{"compound": "BaCu4Sr", "space_group": "P6/mmm, #191", "system": "(0001) surface", "method": "r2SCAN", "work function [eV]": 1.9}
{"compound": "KZrRh5As2", "space_group": "P4/mmm", "system": "(001) surface", "method": "PBE", "work function [eV]": 1.4}
{"compound": "Fe3OsSi2Ti2", "space_group": "R3m, #160", "system": "(11-20) surface, spin polarization neglected", "method": "r2SCAN", "work function [eV]": 4.5}
{"compound": "BaPd", "space_group": "Fm-3m, #225", "system": "(100) surface", "method": "r²SCAN+rVV10", "work function [eV]": 3.0}
{"compound": "AsBaMg", "space_group": "P4/nmm, #129", "system": "(001) surface", "method": "PBE", "work function [eV]": 2.8}
{"compound": "alpha-thorium dicarbide", "space_group": "C2/c, #15", "system": "(10-1) surface", "method": "r²SCAN+rVV10", "work function [eV]": 2.3, "measured": "ThC2 (C2/c): work function = 3.5 eV (Richardson constant about 550 A/cm2K2)"}
{"compound": "CaLa3", "space_group": "Pm-3m, #221", "system": "(111) surface", "method": "PBE", "work function [eV]": 3.0}
{"compound": "NOW", "space_group": "P2_1/c, #14", "system": "(011) surface", "method": "r2SCAN", "work function [eV]": 4.8}